Crystal & Symmetry & Case & Theory & Remark & E$_{form}$ [eV atom⁻¹] \\
\hline
FeCoC & P2/m, no. 10 & periodic 1/1 multilayer & vdW-DF & doubtful: it includes the strain energy of another functional's geometry & 0.1 \\
La$_2$AlFeO$_6$ & R-3m, no. 166 & periodic 2/2 multilayer & DFT-PBEsol & - & -3.0 \\
OsMnSn$_4$ & I422, no. 97 & - & MS-PBEl & doubtful: it includes the strain energy of another functional's geometry & 0.0 \\
Sc2NiRuGa2 & Pmma & 2 + 2 superlattice & DFT-r2SCAN & - & -0.6 \\
CaPt$_2$Sb$_2$ & P4/nmm, no. 129 & - & DFT-r2SCAN & - & -0.8 \\
Ba2Cu2BiAs & P-3m1 & 2 + 2 superlattice & vdW-DF2 & doubtful: it includes the strain energy of another functional's geometry & -0.7 \\
Hf$_2$ZrTiC$_2$Si$_2$ & P1, no. 1 & periodic 2/2 multilayer & DFT-r2SCAN & - & -0.8 \\
NiO2 & - & sheet & rVV10 & - & -0.8 \\
AgPtB & P-6m2, no. 187 & periodic 2/2 multilayer & AM05 & doubtful: it includes the strain energy of another functional's geometry & 0.2 \\
TaPt$_3$ & P-6m2, no. 187 & - & DFT-PBEsol & - & -0.3 \\
BaTiS$_3$ & Pm-3m, no. 221 & - & DFT-r2SCAN & - & -1.9 \\
HgCu2SbSe4 & I-42m & - & MS2 & doubtful: it includes the strain energy of another functional's geometry & -0.1 \\
Mo$_2$Ni$_3$Pt$_3$ & R-3m, no. 166 & periodic 2/2 multilayer & DFT-HSE06 & doubtful: it includes the strain energy of another functional's geometry & 0.1 \\
Li$_2$TaNbFe$_2$Sn$_2$ & P-4m2, no. 115 & periodic 1/1 multilayer & DFT-PBEsol & - & -0.3 \\
ZrTiTa$_2$V$_4$Ge$_4$ & Pmm2, no. 25 & periodic 2/2 multilayer & r2SCAN-L & doubtful: it includes the strain energy of another functional's geometry & -0.5 \\
Sr$_2$MnZnO$_2$SeS & P3m1, no. 156 & periodic 1/1 multilayer & DFT-r2SCAN & - & -2.1 \\
LaYAs$_2$Te$_2$ & Pmc2$_1$, no. 26 & periodic 1/1 multilayer & AM05 & doubtful: it includes the strain energy of another functional's geometry & -1.2 \\
WV$_4$Al & F-43m, no. 216 & - & DFT-PBEsol & - & 0.0 \\
BaPt2Cu2Au & Cccm & - & AM05 & doubtful: it includes the strain energy of another functional's geometry & -0.3 \\
Hg$_2$BiSbAs$_2$ & Pm, no. 6 & periodic 1/1 multilayer & DFT-HSE06 & doubtful: it includes the strain energy of another functional's geometry & 0.1 \\
Hf$_2$Zr$_2$CuZnGa$_2$ & R-3m, no. 166 & periodic 2/2 multilayer & optB88-vdW & doubtful: it includes the strain energy of another functional's geometry & -0.3 \\
Li$_2$MnCl$_4$ & Cmmm, no. 65 & - & SevenNet-l3i5 (machine-learned potential) & - & -1.5 \\
YLuLa$_6$O$_2$ & Pmma, no. 51 & periodic 2/2 multilayer & DFT-PBEsol & - & -1.2 \\
Sn3Pb3SeSTe4 & Pm & 1:1 superlattice & DFT-PBEsol & - & -0.4 \\